r²SCAN gives hexagonal CSi3Sm5 (P63/mcm, hexagonal) an average volume of samarium atoms by Bader partitioning of 19.9 Å³, an average volume of silicon atoms by Bader partitioning of 32.9 Å³ and an average volume of carbon atoms by Bader partitioning of 17.4 Å³.
r²SCAN gives monoclinic Cu6NiPd3 (P21/m, monoclinic) an average volume of nickel atoms by Bader partitioning of 11.4 Å³, an average volume of palladium atoms by Bader partitioning of 15.5 Å³ and an average volume of copper atoms by Bader partitioning of 11.0 Å³.
r²SCAN predicts that monoclinic Ba2Mg2Zn3 (C2/m, monoclinic) has an average volume of barium atoms by Bader partitioning of 30.0 Å³, an average volume of magnesium atoms by Bader partitioning of 14.0 Å³ and an average volume of zinc atoms by Bader partitioning of 32.2 Å³.
r2SCAN+rVV10 predicts that Cs3Sc3TiS8 (R-3m) has an average volume of cesium atoms by Bader partitioning of 33.6 Å³, an average volume of scandium atoms by Bader partitioning of 10.1 Å³, an average volume of titanium atoms by Bader partitioning of 9.2 Å³ and an average volume of sulfur atoms by Bader partitioning of 29.8 Å³.
r2SCAN+rVV10 gives monoclinic BiRb2ScTe4 (P2/m, monoclinic) an average volume of rubidium atoms by Bader partitioning of 29.9 Å³, an average volume of bismuth atoms by Bader partitioning of 26.2 Å³, an average volume of scandium atoms by Bader partitioning of 12.4 Å³ and an average volume of tellurium atoms by Bader partitioning of 47.5 Å³.
r2SCAN+rVV10 gives CsBiIn2I6 (R3) an average volume of cesium atoms by Bader partitioning of 43.2 Å³, an average volume of bismuth atoms by Bader partitioning of 24.9 Å³, an average volume of indium atoms by Bader partitioning of 31.2 Å³ and an average volume of iodine atoms by Bader partitioning of 53.7 Å³.
r2SCAN+U gives CaCoRuO6 (P312) an average volume of calcium atoms by Bader partitioning of 12.3 Å³, an average volume of cobalt atoms by Bader partitioning of 6.8 Å³, an average volume of ruthenium atoms by Bader partitioning of 9.1 Å³ and an average volume of oxygen atoms by Bader partitioning of 13.1 Å³.
r2SCAN+rVV10 predicts that triclinic Br8Li2PaPb (P-1, triclinic) has an average volume of lithium atoms by Bader partitioning of 4.0 Å³, an average volume of lead atoms by Bader partitioning of 25.4 Å³, an average volume of protactinium atoms by Bader partitioning of 20.8 Å³ and an average volume of bromine atoms by Bader partitioning of 40.9 Å³.
r2SCAN+U+rVV10 predicts that CuPt3O8 (R-3m) has an average volume of copper atoms by Bader partitioning of 8.6 Å³, an average volume of platinum atoms by Bader partitioning of 12.5 Å³ and an average volume of oxygen atoms by Bader partitioning of 11.5 Å³.
r²SCAN gives orthorhombic Ac2O6U (Immm, orthorhombic) an average volume of actinium atoms by Bader partitioning of 20.8 Å³, an average volume of uranium atoms by Bader partitioning of 14.3 Å³ and an average volume of oxygen atoms by Bader partitioning of 13.5 Å³.
r²SCAN gives Hf2TiPtN (P4/mmm) an average volume of hafnium atoms by Bader partitioning of 13.2 Å³, an average volume of titanium atoms by Bader partitioning of 10.4 Å³, an average volume of platinum atoms by Bader partitioning of 29.9 Å³ and an average volume of nitrogen atoms by Bader partitioning of 11.1 Å³.
r²SCAN predicts that trigonal F2SSr2 (P-3m1, trigonal) has an average volume of strontium atoms by Bader partitioning of 17.8 Å³, an average volume of sulfur atoms by Bader partitioning of 34.1 Å³ and an average volume of fluorine atoms by Bader partitioning of 16.5 Å³.
r²SCAN gives orthorhombic Al3Co2La5 (Cmcm, orthorhombic) an average volume of lanthanum atoms by Bader partitioning of 27.1 Å³, an average volume of cobalt atoms by Bader partitioning of 22.7 Å³ and an average volume of aluminum atoms by Bader partitioning of 24.6 Å³.
r2SCAN+rVV10 predicts that monoclinic Bi5In5Mg2 (C2/m, monoclinic) has an average volume of magnesium atoms by Bader partitioning of 8.9 Å³, an average volume of indium atoms by Bader partitioning of 27.9 Å³ and an average volume of bismuth atoms by Bader partitioning of 39.7 Å³.
r²SCAN predicts that Mg6Zn6In (Immm) has an average volume of magnesium atoms by Bader partitioning of 8.2 Å³, an average volume of zinc atoms by Bader partitioning of 26.0 Å³ and an average volume of indium atoms by Bader partitioning of 34.5 Å³.
r2SCAN+U predicts that V12O29 (P-1) has an average volume of vanadium atoms by Bader partitioning of 6.8 Å³ and an average volume of oxygen atoms by Bader partitioning of 14.1 Å³.
r2SCAN+U gives trigonal F6Fr2Np (P-3m1, trigonal) an average volume of francium atoms by Bader partitioning of 38.9 Å³, an average volume of neptunium atoms by Bader partitioning of 16.7 Å³ and an average volume of fluorine atoms by Bader partitioning of 17.3 Å³.
r2SCAN+U predicts that monoclinic CoGa2GeO6 (C2/c, monoclinic) has an average volume of cobalt atoms by Bader partitioning of 9.0 Å³, an average volume of gallium atoms by Bader partitioning of 8.5 Å³, an average volume of germanium atoms by Bader partitioning of 6.1 Å³ and an average volume of oxygen atoms by Bader partitioning of 12.2 Å³.
r²SCAN gives rhombohedral AgBa2Pd3 (R-3m, rhombohedral) an average volume of barium atoms by Bader partitioning of 24.0 Å³, an average volume of palladium atoms by Bader partitioning of 21.9 Å³ and an average volume of silver atoms by Bader partitioning of 20.6 Å³.
r²SCAN predicts that tetragonal BiPd12Y3 (P4/mmm, tetragonal) has an average volume of yttrium atoms by Bader partitioning of 13.2 Å³, an average volume of palladium atoms by Bader partitioning of 18.0 Å³ and an average volume of bismuth atoms by Bader partitioning of 18.5 Å³.
r²SCAN predicts that hexagonal Cu4InMn (P63mc, hexagonal) has an average volume of manganese atoms by Bader partitioning of 12.8 Å³, an average volume of copper atoms by Bader partitioning of 13.0 Å³ and an average volume of indium atoms by Bader partitioning of 17.6 Å³.
r2SCAN+U gives tetragonal AmCu2NbO8Ra2 (P4/mmm, tetragonal) an average volume of radium atoms by Bader partitioning of 24.5 Å³, an average volume of copper atoms by Bader partitioning of 10.4 Å³, an average volume of americium atoms by Bader partitioning of 16.1 Å³, an average volume of niobium atoms by Bader partitioning of 8.7 Å³ and an average volume of oxygen atoms by Bader partitioning of 12.4 Å³.
r²SCAN predicts that orthorhombic Al7Fe5Zr (Imm2, orthorhombic) has an average volume of zirconium atoms by Bader partitioning of 15.2 Å³, an average volume of iron atoms by Bader partitioning of 18.5 Å³ and an average volume of aluminum atoms by Bader partitioning of 10.7 Å³.
r²SCAN predicts that Ba2AgSn (P21/m) has an average volume of barium atoms by Bader partitioning of 33.9 Å³, an average volume of silver atoms by Bader partitioning of 38.5 Å³ and an average volume of tin atoms by Bader partitioning of 48.8 Å³.